tin telluride (Sn$_2$Te$_5$) (space group C2/m), (010) facet, 10.7 Å slab / PET-MAD-S 1.6 (machine-learned potential) / surface energy: 0.31 J/m2
MgSc3Ru2 (space group P4/mmm), Ag substituting for Mg, 11.1% Ag / HISS / density of states within about 0.4 eV of the Fermi level: 0.470 states/eV per atom
cesium sodium arsenide (Cs$_3$Na$_3$As$_2$) (space group R$\bar{3}$m) / r2SCAN-L (remark: doubtful: it includes the strain energy of another functional's geometry) / formation energy: -0.44 eV/atom
Ca2Pt3Cu (space group R-3m), Mn substituting for Cu, 1 in 4 / r2SCAN+rVV10 / density of states within about 0.4 eV of the Fermi level: 0.455 states/eV per atom / spin polarisation near the Fermi level: 1.20 % / net spin moment of the cell: 4.259 μB / largest spin moment on one atom: 3.975 μB
calcium magnesium hafnium nitride (CaMg$_2$Hf$_9$N$_3$) (space group P$\bar{3}$m1) / DFT-r2SCAN / density of states within about 0.4 eV of the Fermi level: 0.574 states/eV per atom / energy of mixing from MgHf3N and CaHf3N in the Pm-3m structure: 16.40 meV/atom
SrCO$_3$ (space group R32) / RS-DDH / computed band gap: 8.31 eV
Al$_2$GaAsSb$_2$ (space group I$\bar{4}$m2) / HISS / computed smallest direct gap: 1.364 eV / hole mass (harmonic mean over directions): 0.189 m_e
praseodymium manganese silicide (PrMnSi) (space group P4/nmm), (100) facet, 3.9 Å slab / DFT-PBEsol / density of states within about 0.2 eV of the Fermi level: 3.234 states/eV per atom / spin polarisation near the Fermi level: 57.59 % / largest spin moment on one atom: 2.501 μB
K2SrSnCl6 (space group R3) / DD-RSH-CAM / computed widest gap near the Fermi level: 6.079 eV / computed gap between filled and empty levels: 6.079 eV
(110)-oriented GeSi$_2$ surface (space group I4$_1$/amd), H-terminated 9.6 Å slab / optPBE-vdW / ionization energy: 5.16 eV
WTaSSe$_3$ (space group P3m1), Bi-on-W substitution (next to 6 Se), 1 out of 6 / r2SCAN+D3(BJ) / substitution energy: 4.24 eV
Sc-In-Al compound Sc$_3$In$_2$Al (space group P4/mmm), neutral Sc-on-In antisite, periodic cell with 24 atoms / DFT-r2SCAN / density of states within about 0.4 eV of the Fermi level: 0.800 states/eV per atom
Zn-Pd compound Zn$_3$Pd$_5$ (space group Cmmm) / DFT-PBEsol / computed band gap: 0.00 eV
Ag-Pd-Au-Sn compound AgPdAu$_2$Sn$_{16}$ (space group P2) / PET-OMAD-S (machine-learned potential) / shear modulus (Hill average): 10.61 GPa / Young's modulus (Hill average): 30.03 GPa / highest zone-centre vibration of the computed cell: 155.2 cm⁻¹ / energy of mixing from PdAuSn8 and AgAuSn8 in the P2/c structure: 0.546 meV/atom / Poisson's ratio (Hill average): 0.416 / longitudinal speed of sound in a polycrystal: 2.938 km/s
PtSnV2Se8 (space group C2/m), sheet, 2 layers / r2SCAN+D3(BJ) (remark: doubtful: the cells may differ in a second way, such as a distortion that only some of them made, so their differences needn't come from the stated change) / net magnetic moment: 0.17 μB/atom
Pd-Pt-Al compound Pd$_9$PtAl$_4$ (space group P1), two solute atoms far from each other / HISS / density of states within about 0.4 eV of the Fermi level: 0.244 states/eV per atom